DFT results

## Fe8Rh [I4/mmm]
r2SCAN+DMFT at 600 K with a fixed double counting results
paramagnetic-state power factor at 600 K from dynamical mean-field theory: 0.0 μW/(cm K²)